Simulation summary

Task: estimate the r2SCAN on HSE06 geometries result for the C<sub>O</sub>-V<sub>O</sub> associate in monoclinic Ga<sub>2</sub>O<sub>3</sub> (charge -1, spin 1/2, on the O site with 3 Ga at a mean 1.91 Å and the O site with 4 Ga at a mean 2.01 Å, about Cs symmetry, nucleus: O with 4 Ga at 1.89 to 2.06 Å, 1.89 Å from the atom with the most spin) (remark: this charge is never the stable one; in a test radical the isotropic part was over 25% off the all-electron value).
Answer: ¹⁷O isotropic hyperfine coupling constant -45.5 MHz and anisotropic ¹⁷O hyperfine coupling constant b (A∥ = a + 2b) -8.87 MHz

Task: estimate the HSE06 result for the Hf<sub>Al</sub>-V<sub>Al</sub> associate in θ-Al<sub>2</sub>O<sub>3</sub> in C2/m (charge +1, spin 3/2, on the Al site with 4 O at a mean 1.77 Å and the Al site with 4 O at a mean 1.77 Å, about Cs symmetry, nucleus: O with 1 Al at 1.81 Å and 1 Hf at 1.98 Å, 2.92 Å from the atom with the most spin) (remark: the ground state is unsure).
Answer: ¹⁷O isotropic hyperfine coupling constant -22.5 MHz, anisotropic ¹⁷O hyperfine coupling constant b (A∥ = a + 2b) -37.0 MHz, ¹⁷O quadrupolar coupling constant C<sub>Q</sub> -13.2 MHz, nuclear quadrupole coupling asymmetry η 0.35, integrated spin magnetization in the atom's Voronoi volume 0.721 electrons and s-orbital spin population in the atom's PAW sphere 0.013 electrons

Q: What does PBEsol on HSE06 geometries give for the Hf<sub>Y</sub>-H<sub>i</sub> associate in C-type Y<sub>2</sub>O<sub>3</sub> (charge -1, spin 1/2, on the Y site with 6 O at a mean 2.28 Å, about C1 symmetry, nucleus: O with 4 Y at 2.21 to 2.30 Å, 2.25 Å from the atom with the most spin)?
A: The ¹⁷O isotropic hyperfine coupling constant is -12.6 MHz, the anisotropic ¹⁷O hyperfine coupling constant b (A∥ = a + 2b) is -2.75 MHz and the integrated spin magnetization in the atom's Voronoi volume is 0.057 electrons.

Q: What does DD-PBE0 on HSE06 geometries give for the Si<sub>Hf</sub>-V<sub>O</sub> associate in HfO<sub>2</sub> in Pca2<sub>1</sub> (charge -1, spin 1/2, on the O site with 3 Hf at a mean 2.10 Å, about C1 symmetry, nucleus: O with 3 Hf at 2.08 to 2.12 Å, 2.73 Å from the atom with the most spin) (remark: the electron may be partly the host's own)?
A: The ¹⁷O isotropic hyperfine coupling constant is -28.9 MHz, the anisotropic ¹⁷O hyperfine coupling constant b (A∥ = a + 2b) is -3.52 MHz, the ¹⁷O quadrupolar coupling constant C<sub>Q</sub> is -1.48 MHz and the integrated spin magnetization in the atom's Voronoi volume is 0.035 electrons.

Q: What does PBEsol on HSE06 geometries give for the C<sub>O</sub>-Sc<sub>Zr</sub> associate in monoclinic ZrO<sub>2</sub> in P2<sub>1</sub>/c (charge 0, spin 1/2, on the O site with 3 Zr at a mean 2.09 Å, about C1 symmetry, nucleus: O with 1 C at 1.41 Å, 1 Sc at 2.12 Å and 2 Zr at 2.14 to 2.76 Å, 1.41 Å from the atom with the most spin) (remark: this charge is never the stable one)?
A: The ¹⁷O isotropic hyperfine coupling constant is -2.61 MHz, the anisotropic ¹⁷O hyperfine coupling constant b (A∥ = a + 2b) is -16.0 MHz, the ¹⁷O quadrupolar coupling constant C<sub>Q</sub> is -7.03 MHz and the integrated spin magnetization in the atom's Voronoi volume is 0.102 electrons.

Task: estimate the DD-PBE0 on HSE06 geometries result for the N<sub>O</sub>-Y<sub>Hf</sub> associate in hafnon (HfSiO<sub>4</sub>) (charge 0, spin 1, about Cs symmetry, nucleus: O with 1 Si at 1.60 Å and 2 Hf at 2.12 to 2.27 Å, 2.7 Å from the atom with the most spin, mean of 2 alike).
Answer: ¹⁷O isotropic hyperfine coupling constant -1.97 MHz, anisotropic ¹⁷O hyperfine coupling constant b (A∥ = a + 2b) -2.90 MHz and integrated spin magnetization in the atom's Voronoi volume 0.030 electrons

Q: What does r2SCAN on HSE06 geometries give for the point defect P<sub>Si</sub> in zircon-type ZrSiO<sub>4</sub> (charge 0, spin 1/2, about Cs symmetry, nucleus: O with 1 Si at 1.63 Å and 2 Zr at 2.09 to 2.33 Å, 2.33 Å from the atom with the most spin) (remark: this charge is never the stable one; in a test radical the isotropic part was over 25% off the all-electron value)?
A: The ¹⁷O isotropic hyperfine coupling constant is 0.45 MHz and the anisotropic ¹⁷O hyperfine coupling constant b (A∥ = a + 2b) is -0.44 MHz.

Task: estimate the PBEsol on HSE06 geometries result for Y on Zr's site next to interstitial H in HfZrO4 in Pc (polar orthorhombic phase, Hf and Zr in alternate (001) planes, charge +1, spin 1/2, about C1 symmetry, nucleus: O with 2 Hf at 2.06 to 2.33 Å, 1 Zr at 2.20 Å and 1 O at 2.34 Å, 2.34 Å from the atom with the most spin) (remark: a lower, rearranged state exists).
Answer: ¹⁷O isotropic hyperfine coupling constant -26.0 MHz, anisotropic ¹⁷O hyperfine coupling constant b (A∥ = a + 2b) -49.6 MHz, ¹⁷O quadrupolar coupling constant C<sub>Q</sub> -4.62 MHz and integrated spin magnetization in the atom's Voronoi volume 0.323 electrons